First-principles data

formula; symmetry; functional; result
monoclinic ZrSm₂Cs₂S₆; C2/m; r2SCAN+rVV10; volume 30.6 Å³ per atom
KCoRhSe3; P21/m; r²SCAN; "hull distance 2 meV atom⁻¹; crystal binding energy relative to isolated atoms 3.80 eV per atom; volumetric mass density 5.26 g/cm^3"
triclinic Al₂Au₂Ag; P-1; r²SCAN; N(E_F) with SOC 0.22 per eV per atom
cubic Al₂Sc₆N; Fm-3m; r²SCAN; "logarithmic derivative of the magnetic moment with respect to volume 1.82; bulk modulus −V(∂P/∂V) 82.7 GPa"
tetragonal ZnPdRhHf; I-4m2; r²SCAN; "unscreened plasma frequency 5.02 eV; rms Fermi velocity ⟨v_F²⟩^(1/2) 7.20 ×10⁵ m/s; interconnect figure of merit ρλ 14.3 ×10⁻¹⁶ Ω m²; minimum plasma energy ħω_p 2.89 eV; ω_p,max 7.68 eV; resistivity scaling figure of merit ρλ for the best axis 6.12 ×10⁻¹⁶ Ω m²"
Ti2MnAu; P4/mmm; r²SCAN; "wavelength at the reflectance minimum 490 nm; dip reflectance 45 %"
rhombohedral Au₂AgPtCa₄; R-3m; r²SCAN; "first-neighbor distance r(Ca–Pt) 2.97 Å; first-neighbor distance r(Ca–Au) 3.04 Å; first-neighbor distance r(Ca–Ag) 3.15 Å"
rhombohedral ZnY₂Se; R-3m; r²SCAN; "CIELAB lightness L* 71; CIELAB a* 1; CIE b* 10; C* (CIELAB color) 10"